DFT results

With HSE06 hybrid DFT, we obtain for a (1 1 0) slab of TiSnS4 in #74 (10.0 Å film) an electron affinity of 5.10 eV.
With optB86b-vdW, we obtain for a film with its surfaces parallel to the (010) planes of Mg2BN2Br (about 10 Å thick) an electron affinity of 3.11 eV.